- tetragonal CoNiSi₂ (cobalt nickel silicide) (space group P4/mmm, #123): DFT-LDA (remark: doubtful: it includes the strain energy of another functional's geometry) ΔH_f -0.45 eV atom⁻¹
- monoclinic InGaAlN₃ (indium gallium aluminum nitride) (space group Cm, #8): PBE0@PBE calculated E_gap 3.11 eV
- BaMg2P2 (space group P-3m1): DFT-LDA effective mass of electrons 0.38 m_0
- trigonal TiMoAlC (titanium molybdenum aluminum carbide) (space group P3̄m1, #164), (0001) biaxial strain, ε = +2%: DFT (PBE) calculated E_gap 0.00 eV
- orthorhombic TaNb₄N₅ (tantalum niobium nitride) (space group Amm2, #38): r2SCAN meta-GGA lattice constant a 2.879 angstrom, b-axis lattice constant 2.951 angstrom, c-axis length 25.55 angstrom, calculated density 9.525 g/cm³, average nearest-neighbor distance 2.225 angstrom, minimum first-shell coordination distance d_min of N 2.210 angstrom
- GaBNP (space group P3m1): PET-MAD-S 1.6 (machine-learned potential) (remark: doubtful: it includes the strain energy of another functional's geometry) ΔH_f -0.34 eV atom⁻¹
- monoclinic Hf1 N4 Nb1 Ti1 V1 (space group P2/m, #10): DFT (PBE) magnetic moment per atom 0.12 μB per atom
- W4SeS7 (space group Cm), -1.2% biaxial strain in the (100) plane: PET-OMat-S+D3(BJ) (machine-learned potential) total energy per atom referenced to zero strain 4.338 meV/atom, direction-averaged in-plane stress σ_ip (positive for tension) -3.311 GPa
- trigonal C3 Ge4 Sn1 (space group P3m1, #156): rev-vdW-DF2 DOS near E_F (about ±0.2 eV) 0.225 states/eV per atom
- trigonal B2 N1 P1 (space group P3m1, #156): revTPSS calculated minimum vertical band gap 0.869 eV
- orthorhombic ZrTaSi₂ (zirconium tantalum silicide) (space group Immm, #71): DFT (PBEsol) DOS near E_F (about ±0.2 eV) 0.456 states/eV per atom, average Fermi velocity 6.204 10⁵ m/s
- orthorhombic KBiZr₂O₆ (potassium bismuth zirconium oxide) (space group Pmm2, #25), +1.2% strain applied along the [010] axis: DFT (PBE) (remark: doubtful) directionally averaged hole effective mass (harmonic mean) 1.868 m_0
- monoclinic Mn2 S1 Te1 (space group Pm, #6): DFT (PBE) (remark: doubtful: the gap is so narrow that the bands may be inverted) effective mass of electrons 6.58 m_0
- monoclinic Ge1 Ru2 Si1 (space group P2₁, #4): DFT (PBEsol) mean distance between the ruthenium site and the 13 closest atoms 2.724 angstrom
- trigonal HfMoN (hafnium molybdenum nitride) (space group P3m1, #156), lattice fixed to that of HfMoC: WC DOS near E_F (about ±0.2 eV) 0.347 states/eV per atom, average Fermi velocity 5.581 10⁵ m/s
- Zn2STe (space group P3m1): PET-MAD-S 1.6+D3(BJ) (machine-learned potential) wavenumber of the lowest-lying optical phonon at the Brillouin zone centre (negative if imaginary) 56.44 cm^-1